{"compound": "Al1 As2 In1 S2 Zn2", "space_group": "P21", "method": "r2SCAN meta-GGA", "bulk modulus [GPa]": 68}
{"compound": "Na17Li3H2(CH3)2(CN2)8", "space_group": "P1", "method": "r2SCAN+rVV10", "rigidity modulus [GPa]": 21, "Young's modulus of elasticity [GPa]": 52}
{"compound": "Pd13 Rh2 Y5", "space_group": "P4/mmm", "method": "r2SCAN meta-GGA", "maximum on-site magnetic moment [μ_B]": 0.63, "net magnetization [T]": 0.00, "modulus of the electron spin polarization P(E_F) [%]": 0.00, "energy of the lowest non-ferromagnetic order relative to the ferromagnetic state [meV per magnetic atom]": -9}
{"compound": "As2 O4 Sr1", "space_group": "P21/c", "method": "HSE06 hybrid DFT", "total magnetic moment per atom [Bohr magnetons per atom]": 0.0}
{"compound": "Cs2BeTi3O8", "space_group": "P21", "method": "r2SCAN meta-GGA", "rigidity modulus [GPa]": 20, "Young's modulus of elasticity [GPa]": 50}
{"compound": "Ca5N3", "space_group": "C2/c", "method": "r2SCAN+rVV10", "remark": "the magnetic order is undecided", "total magnetic moment per atom [Bohr magnetons per atom]": 0.1}
{"compound": "Ca2Bi2O7", "space_group": "C2/c", "system": "(10-1) surface", "method": "r2SCAN meta-GGA", "γ_surf [J/m^2]": 0.9}
{"compound": "Ge1 N2 Sr1", "space_group": "I-42d", "method": "r2SCAN meta-GGA", "rigidity modulus [GPa]": 62, "Young's modulus of elasticity [GPa]": 159}